crystal	system	theory	remark	ground-state QTAIM charge of Si [e]	Si Bader charge (core-hole state, incl. hole charge) [e]	increase in the adsorbate's Bader electron population with the core hole (an overestimate of the charge transfer)
p(2×2)-O/Ir(111) (0.25 ML, fcc hollow)	Si atom (in C4H11NSi; bonded to H and N, and to O and Ir of the surface) of reacted SiH3(NEt2) (split into C4H11NSi (on Ir and O), OH (with O from the slab, with no bond to the surface) and H (on Ir)), coverage 0.98 × 10¹⁴ cm⁻²	r2SCAN on r2SCAN+rVV10 geometries	other products may be lower	2.65	1.85	1.35